Calculated properties

| Crystal | Symmetry | System | Method | Result |
|---|---|---|---|---|
| ordered AlP0.25As0.75 | No. 25 | under biaxial strain of +3% in the (001) plane | CHGNet 0.3.0 (machine-learned potential) | atomic volume 23 Å^3/atom |
| MgCuO2 | No. 99 | - | PBE+D3(BJ) | density of states within about 0.2 eV of the Fermi energy 0.176 states/eV per atom; mean Fermi speed 6.469 10⁵ m/s |